Calculations on orthorhombic ZrNI in Cmcm, no. 63 with hybrid DFT (HSE06) yield a calculated VBM–CBM gap of 2.65 eV.
Calculations on hexagonal NaKTe in P63/mmc, no. 194 with DFT (r2SCAN) yield a mass density of 3.12 g/cm^3, an energy relative to the most stable decomposition products of 44 meV atom⁻¹ and an atomization energy per atom of 2.57 eV per atom.
With r2SCAN+rVV10, we obtain for monoclinic U5O13 in P2/m, no. 10 a mass density of 6.72 g/cm^3, an energy relative to the most stable decomposition products of 111 meV atom⁻¹ and an atomization energy per atom of 7.09 eV per atom. Measurements on U5O13 (orthorhombic) find a density of 8.38 g/cm³.
Calculations on monoclinic OsCaN2 in Cm, no. 8 (treated as non-magnetic) with r2SCAN+rVV10 yield a mass density of 9.55 g/cm^3 and an atomization energy per atom of 5.55 eV per atom.
With r2SCAN+rVV10, we obtain for monoclinic NbI3 in Cc, no. 9 (remark: the magnetic order is undecided) a magnetization M of 0.25 μB/atom.
With DFT (r2SCAN), we obtain for tetragonal NaSiBO4 in I-4, no. 82 (treated as non-magnetic) a calculated smallest direct gap of 6.68 eV.
Calculations on orthorhombic Li2SiO3 in Cmc21, no. 36 with DFT (PBE) yield an incompressibility of 74 GPa.
With r2SCAN+rVV10, we obtain for PbFCl-type CaHBr a work function difference ΔΦ between the two faces of a free-standing layer of 0.00 eV.
Calculations on triclinic Rb8As2Te9 in P-1, no. 2 with r2SCAN+rVV10 yield a ΔEf of -0.85 eV per atom.
With PET-MAD corrected by r2SCAN, by classical dynamics at 300 K, we obtain for BaAl2O4 in P6322 (temperature: 1200) a coefficient of linear thermal expansion (CLTE) at 300 K from MD simulations using a DFT-corrected machine-learning potential of 10.2 ppm/°C.
Calculations on trigonal IrCuTe2 in P3m1, no. 156 with r2SCAN+D4 yield a magnetization M of 0.00 μB/atom.
Calculations on orthorhombic CaLiC2N in Cmc21, no. 36 with DFT (PBEsol) yield a calculated smallest direct gap of 2.34 eV.
With DFT (r2SCAN), we obtain for orthorhombic VIBr in Pca21, no. 29 a maximum magnetic moment on an individual atom of 2.61 μ_B, a saturation magnetisation μ_0M_s of 0.41 T and an energy change from FM to the most stable non-FM ordering of 4 meV per magnetic atom.
With r2SCAN+rVV10, we obtain for monoclinic CaBr2 in P21/c, no. 14 a calculated smallest direct gap of 5.19 eV.
With DFT (r2SCAN), we obtain for LaTiAsH in P4/nmm a ΔEf of -1.10 eV per atom.
Calculations on monoclinic NaRbSiO3 in C2/m, no. 12 with DFT (r2SCAN) yield a ΔEf of -2.46 eV per atom.